Simulation summary

formula  symmetry  theory  remark  heat of formation [eV/atom]
Rb2Li2Cd2Se3S  C2  PET-MAD-S 1.6 (machine-learned potential)  -  -1.24
FeNbTi  No. 74  revTPSS  doubtful: it includes the strain energy of another functional's geometry  -0.11
CuSn  P6/mmm  DFT-HSE06  -  0.06
Ca₂Mg₃Y  No. 123  DFT-PBEsol  -  -0.08
Au₆InPd  No. 139  WC  doubtful: it includes the strain energy of another functional's geometry  -0.14
dimanganese phosphide  No. 140  rSCAN  doubtful: it includes the strain energy of another functional's geometry  -0.05
AlCaF₆In  No. 149  DFT-PBEsol  -  -3.22
AsBiRb₄Sb₄  No. 42  DFT-r2SCAN  -  -0.46